DFT-r2SCAN run on InTi2LaC in P4/mmm, using the LaTi2AlC cell parameters finished: mean distance to the nearest neighbour = 2.420 Å, mean distance from the In site to its 12 nearest neighbours = 3.241 Å
DFT-r2SCAN run on CuRh2W in I4/mmm finished: density of states within about 0.2 eV of the Fermi level = 0.420 states/eV per atom, mean Fermi velocity = 5.859 10⁵ m/s
GW (G0W0 from r2SCAN) run on AlLaPAs in Cm finished: calculated smallest direct gap = 0.617 eV
B3PW91 run on ordered MgSe0.5Te0.5 in R-3m, P = 1 GPa finished: calculated smallest direct gap = 2.571 eV
DFT-r2SCAN run on Zn4CaSeTe4 in Imm2 finished: volume = 30 Å³/atom
SCAN run on Mg3SSe2 in Immm (remark: doubtful: it includes the strain energy of another functional's geometry) finished: energy of formation = -1.5 eV/atom
DFT-r2SCAN run on Al2Cu2Pt in Cm finished: electron-phonon coupling constant λ = 0.326, electrons' mean free path at 300 K = 11.91 nm
DFT-HSE06 run on MoMgSrRaO6 in F-43m finished: mean electron mass = 1.05 m_e
DFT-HSE06 run on SrCa2LiN in P4/mmm (remark: doubtful: it includes the strain energy of another functional's geometry) finished: energy of formation = -0.3 eV/atom
MS1 run on Au3V in Pm-3m finished: net moment = 0.8 μB/atom
DFT-r2SCAN run on B2Al2N3As in Pmm2 finished: volume = 10 Å³/atom
HSE06+D3(BJ) run on ordered Hf0.5Zr0.5PtS4 in C2/m finished: volume = 19 Å³/atom
LAK run on MgHfPtZn in F-43m, at 5 GPa finished: volume = 17 Å³/atom
DFT-PBEsol run on RuNb3TaN5 in P3m1 (remark: without LO-TO splitting) finished: top optical phonon = 624 cm-1
optB86b-vdW run on Nb2V2CN in P3m1 finished: density of states within about 0.2 eV of the Fermi level = 0.480 states/eV per atom
PET-OMat-S+D3(BJ) (machine-learned potential) run on carbon ditelluride in Pa-3, P = 3 GPa (remark: without LO-TO splitting) finished: top optical phonon = 1057 cm-1
DFT-HSE06 run on AuRhO2 in P63/mmc (remark: without LO-TO splitting) finished: top optical phonon = 684 cm-1
vdW-DF3-opt2 run on InGaPSb in R3m (remark: doubtful: it includes the strain energy of another functional's geometry) finished: energy of formation = -0.1 eV/atom
DFT-PBEsol run on BiGaAlAs3 in C2221 finished: volume = 27 Å³/atom
r2SCAN+rVV10 run on Cs2SrMnI5Br in I4mm finished: calculated band gap = 2.9 eV
DFT-r2SCAN run on TiRhPdCu in Pmmm finished: phonon-limited resistivity at 300 K = 15 μΩ cm
DFT-PBEsol run on BaB2PbO6 in R-3 finished: elastic Debye temperature = 340.8 K
DFT-PBEsol run on ordered Cs0.5K0.5Br0.5I0.5 in R3m, -1% strain applied along the [0001] axis (remark: without LO-TO splitting) finished: top optical phonon = 111 cm-1
DFT-HSE06 run on NbAuAl in Cmcm finished: calculated band gap = 0.0 eV